With PET-OMat-S (machine-learned potential), we obtain for monoclinic VReSi4 [C2/m] (remark: without LO-TO splitting) a top zone-centre optical mode of 455 cm^-1.

With GGA-PBE, we obtain for gallium antimonide a volume of 30 A^3/atom.

Calculations on neutral $\mathrm{v_{Ti}}$ (site 2 of 2) in HfTi$_{2}$NbN$_{4}$ [Pmm2, #25] (32-atom cell) with GGA-PBE yield a mean outward NN displacement Δr around the defect of 0.048 Å and a maximum atomic displacement in the host lattice of 0.127 Å.

With GGA-PBE, we obtain for $\mathrm{Zn_{In}}$ in HInO$_{2}$ [Pmn2$_{1}$, #31] (1 in 8) a total spin magnetic moment of the cell of 1 μB and a max. atomic spin moment m$_{s}$ of 0.147 μB.